Calculations on W substituting for Nb in KNbO3 (space group Amm2) (under -1% of biaxial strain in the (100) plane, 25% W) with DFT (LDA) (remark: doubtful) yield a M<sub>tot</sub> per cell of 0.233 μ_B and a maximum atom-resolved spin moment of 0.033 μ_B. Calculations on a neutral Mg vacancy in MgCdS2 (space group P3m1) (36-atom cell) with DFT-r2SCAN yield a M<sub>tot</sub> per cell of 2 μ_B and a maximum atom-resolved spin moment of 0.254 μ_B. Calculations on a neutral missing Si atom (site 1 of 4) in Si<sub>6</sub>C<sub>5</sub>Ge (space group R3, #146) (periodic cell with 24 atoms) with DFT-PBE (remark: doubtful: the moment doesn't fit the electron count, so bands are partly filled on this k-mesh) yield a M<sub>tot</sub> per cell of 1.453 μ_B and a maximum atom-resolved spin moment of 0.109 μ_B. With rVV10, we obtain for a neutral missing S atom (next to 3 Cr) in WCrS<sub>4</sub> (space group P-6m2, #187) (periodic cell with 24 atoms) (remark: doubtful: the moment doesn't fit the electron count, so bands are partly filled on this k-mesh) a M<sub>tot</sub> per cell of 3.9 μ_B and a maximum atom-resolved spin moment of 1.426 μ_B. With DFT-PBEsol, we obtain for O substituting for F in VF2 (space group P42/mnm) (under +0.5% of biaxial strain in the (001) plane, 1 in 16) a M<sub>tot</sub> per cell of 23 μ_B and a maximum atom-resolved spin moment of 2.580 μ_B. With DFT (LDA), we obtain for a Ti substitutional on Ga (site 1 of 2) in Ga<sub>2</sub>InP<sub>3</sub> (space group P3m1, #156) (1 in every 8 substituted) (remark: doubtful) a M<sub>tot</sub> per cell of 1 μ_B and a maximum atom-resolved spin moment of 0.586 μ_B. With DFT-PBEsol, we obtain for an Al substitutional on Ti in Mg<sub>2</sub>TiGeO<sub>6</sub> (space group R3, #146) (1 in every 4 substituted) a M<sub>tot</sub> per cell of 1 μ_B and a maximum atom-resolved spin moment of 0.093 μ_B. Calculations on an Al substitutional on Si (site 2 of 3) in PbSiC<sub>2</sub> (space group P3m1, #156) (1 in every 9 substituted) with SCAN (remark: doubtful) yield a M<sub>tot</sub> per cell of 0.250 μ_B and a maximum atom-resolved spin moment of 0.036 μ_B. Calculations on a Si substitutional on Sb (5-fold site) in Sb<sub>2</sub>SSeI<sub>2</sub> (space group Pmn2<sub>1</sub>, #31) (1 in every 8 substituted) with PBE+D3(BJ) yield a M<sub>tot</sub> per cell of 1 μ_B and a maximum atom-resolved spin moment of 0.201 μ_B. Calculations on a Nb substitutional on Ti in TiO<sub>2</sub>-II (space group Pbcn, #60) (with 12.5% niobium) with DFT-PBE yield a M<sub>tot</sub> per cell of 0.984 μ_B and a maximum atom-resolved spin moment of 0.186 μ_B. Calculations on a neutral missing O atom (next to 1 Mn and 3 V) in Li<sub>2</sub>MnV<sub>3</sub>O<sub>8</sub> (space group R3, #146) (periodic cell with 28 atoms) with DFT-r2SCAN yield a M<sub>tot</sub> per cell of 16 μ_B and a maximum atom-resolved spin moment of 4.345 μ_B. Calculations on a Co substitutional on Si in zinc blende SiGe (space group F-43m, #216) (1 in every 16 substituted) with DFT-r2SCAN yield a M<sub>tot</sub> per cell of 1 μ_B and a maximum atom-resolved spin moment of 1.216 μ_B. With PBE+D3, we obtain for N substituting for O in rutile SnO2 (space group P42/mnm) (1 in 16) a M<sub>tot</sub> per cell of 1 μ_B and a maximum atom-resolved spin moment of 0.880 μ_B. Calculations on a N substitutional on O (site 3 of 3) in Mg<sub>2</sub>Zn<sub>3</sub>O<sub>5</sub> (space group Imm2, #44) (with 20% nitrogen) with AM05+U (remark: doubtful: the moment doesn't fit the electron count, so bands are partly filled on this k-mesh) yield a M<sub>tot</sub> per cell of 0.714 μ_B and a maximum atom-resolved spin moment of 0.390 μ_B. Calculations on a neutral In-on-Mn antisite defect in LiMn<sub>2</sub>InTe<sub>4</sub> (space group I-42m, #121) (periodic cell with 32 atoms) with DFT-PBE (remark: doubtful: the moment doesn't fit the electron count, so bands are partly filled on this k-mesh) yield a M<sub>tot</sub> per cell of 4.25 μ_B and a maximum atom-resolved spin moment of 3.978 μ_B. With PBE+D3(BJ), we obtain for a Bi substitutional on Mo in WMoSSe<sub>3</sub> (space group P3m1, #156) (1 in every 4 substituted) (remark: doubtful: the moment doesn't fit the electron count, so bands are partly filled on this k-mesh) a M<sub>tot</sub> per cell of 0.562 μ_B and a maximum atom-resolved spin moment of 0.123 μ_B. Calculations on a neutral missing Mg atom in SrMgSeTe (space group R3m, #160) (periodic cell with 28 atoms) with DFT-PBE (remark: doubtful) yield a M<sub>tot</sub> per cell of 0.284 μ_B and a maximum atom-resolved spin moment of 0.032 μ_B. With DFT (LDA), we obtain for a Pb substitutional on Ga in In<sub>2</sub>GaAlP<sub>4</sub> (space group P3m1, #156) (1 in every 4 substituted) (remark: doubtful) a M<sub>tot</sub> per cell of 0.004 μ_B and a maximum atom-resolved spin moment of 0.002 μ_B. With DFT-PBE, we obtain for a N substitutional on O in Ag<sub>2</sub>PbO<sub>2</sub> (space group C2/c, #15) (with 12.5% nitrogen) (remark: doubtful: the moment doesn't fit the electron count, so bands are partly filled on this k-mesh) a M<sub>tot</sub> per cell of 0.779 μ_B and a maximum atom-resolved spin moment of 0.252 μ_B. Calculations on a neutral Si-on-Fe antisite in Co2FeSi (space group Fm-3m) (32-atom cell) with DFT-PBE yield a M<sub>tot</sub> per cell of 39.65 μ_B and a maximum atom-resolved spin moment of 2.807 μ_B. With DFT-r2SCAN, we obtain for a P substitutional on Se in Al<sub>2</sub>TeSe (space group P6<sub>3</sub>mc, #186) (1 in every 8 substituted) (remark: doubtful: the moment doesn't fit the electron count, so bands are partly filled on this k-mesh) a M<sub>tot</sub> per cell of 0.556 μ_B and a maximum atom-resolved spin moment of 0.078 μ_B. Calculations on a neutral Li interstitial defect in CuAlTi<sub>2</sub>O<sub>6</sub> (space group R3, #146) (periodic cell with 40 atoms) with AM05 yield a M<sub>tot</sub> per cell of 1 μ_B and a maximum atom-resolved spin moment of 0.206 μ_B. Calculations on a neutral Li interstitial in zinc-blende ScN (space group F-43m) (32-atom cell) with DFT-PBE (remark: doubtful) yield a M<sub>tot</sub> per cell of 1.001 μ_B. With PBE+U, we obtain for a neutral Ti vacancy (site 1 of 2) in BaSrTi2O6 (space group P4mm) (30-atom cell) a M<sub>tot</sub> per cell of 3.997 μ_B and a maximum atom-resolved spin moment of 0.625 μ_B.